First-principles data

[r²SCAN] V₃Pt deposited on GaN(0001̄): interface energy = 1.39 J m-2
[r2SCAN+rVV10 with HSE06 band edges] P-1 Ca2V2O7(101) on Fm-3m Rb2PbCl6(100): valence band offset (film relative to the substrate) = 0.26 eV, conduction band offset (film relative to the substrate) = 2.49 eV
[r2SCAN with HSE06 band edges] Pt₂Si deposited on β-Ga₂O₃(001) (remark: this method failed its lab check): n-type SBH = 1.16 eV, p-type SBH = 3.03 eV
[HSE06] Si-for-Ga substitution at the Pt/β-Ga₂O₃ interface, Pt(110) on β-Ga₂O₃(100), 1.89 x 10^14 cm^-2 (remark: a lone dopant may differ; an idealized interface; the same calculation in r2SCAN failed its lab check on Si and Ge): E_bulk − E_interface for a substitutional dopant on the Ga site of β-Ga₂O₃, with E_interface taken at the main interface site = 1.06 eV, energy difference from the main interface site for a dopant replacing Ga in the fourth atomic plane of beta-Ga₂O₃ = 0.31 eV, relative energy of a dopant substituting for Ga in the 2nd atomic layer of beta-Ga₂O₃ (main interface site = 0) = 0.00 eV
[r2SCAN+rVV10] TiAl(101) bonded to LiF(001) (remark: this method failed a lab check: a work of adhesion's change between two substrates): work of interfacial separation per unit area = 0.33 J m-2, W_adh (upper limit 2 × metal surface energy) = 0.33 J m-2, wetting angle = 147 degrees
[r2SCAN+rVV10 with HSE06 band edges] SiC(110) [F4̄3m] covered by tetragonal Si₃Ge(112) [diamond structure (110)]: valence band offset (film relative to the substrate) = 1.67 eV, conduction band offset (film relative to the substrate) = 0.27 eV
[r2SCAN+rVV10 with HSE06 band edges] cubic BaO(100) covered by cubic Sc₂O₃(110): valence band offset (film relative to the substrate) = -0.88 eV, conduction band offset (film relative to the substrate) = 1.58 eV
[r2SCAN+rVV10 with HSE06 band edges] orthorhombic AlGaN₂(010) [wurtzite (10-10)] contacted by orthorhombic TiSi(210) (remark: this method failed a lab check: a barrier's change between two metals on one substrate): n-type SBH = 1.97 eV, p-type SBH = 2.42 eV